Simulation summary

HISS run on Ta3CrAl2C2 [P3m1], (0001) in-plane biaxial strain of +1% finished: density of electronic states g(E) within roughly 0.2 eV on either side of the Fermi level = 0.271 states/eV per atom, elastic strain energy = 2.832 meV per atom, half-trace of the in-plane stress tensor (compression negative) = 2.881 GPa
PBEsol run on TiCu3 [Fm-3m] finished: density of electronic states g(E) within roughly 0.2 eV on either side of the Fermi level = 0.750 states/eV per atom, Fermi velocity averaged over the Fermi surface = 3.296 10⁵ m/s
r2SCAN run on ScHfNi4Al2 [P-6m2] finished: formation energy = -0.6 eV per atom
vdW-DF3-opt2 run on Y4N2STeSe [P-1], P-1 order with 60% unlike pairs (remark: doubtful: it includes the strain energy of another functional's geometry) finished: formation energy = -1.9 eV per atom
r2SCAN run on TiV3C3 [R3m], (0001) in-plane biaxial strain of +1.5% finished: volume per atom = 10 Å3/atom
SevenNet-0 (machine-learned potential) run on La2PbSnO6 [R3] finished: elastic modulus C44 = 34.00 GPa, VRH Poisson's ratio = 0.337, longitudinal sound speed in the polycrystalline material = 4.271 km/s, transverse elastic wave velocity in the polycrystal = 2.117 km/s, Debye temperature from elastic constants = 275.5 K
rVV10 run on C3H9ClSi [P21/m], +3% biaxial strain in the (100) plane, other dimensions held finished: elastic strain energy = 1.043 meV per atom, half-trace of the in-plane stress tensor (compression negative) = 0.461 GPa
HSEsol run on CuIn3Bi3 [Fmm2] finished: calculated E_gap = 0.0 eV
PET-OMat-S (machine-learned potential) run on WTiIr2O8 [Cmm2], -0.5% biaxial strain in the (100) plane finished: elastic strain energy = 0.976 meV per atom, half-trace of the in-plane stress tensor (compression negative) = -2.735 GPa
PET-OMat-S (machine-learned potential) run on SnGe4Si7 [Cm] finished: Hill-averaged shear modulus GH = 49.45 GPa, modulus of elasticity (Hill average) = 120.6 GPa, VRH Poisson's ratio = 0.219, empirical-model Hv = 7.468 GPa, longitudinal sound speed in the polycrystalline material = 6.087 km/s, transverse elastic wave velocity in the polycrystal = 3.650 km/s
BLYP+D3 run on K2NaLaF6 [P4/mcc] finished: calculated E_gap = 4.6 eV
r2SCAN run on lanthanum iron oxide [R-3c] finished: magnetic moment per atom = 0.8 Bohr magnetons per atom; vs experimental value: LaFeO3 (orthorhombic perovskite, Pnma): saturation moment per atom = 0.0088 μB (single crystal, in a saturating field, weak ferromagnetic moment of canted antiferromagnet, bulk)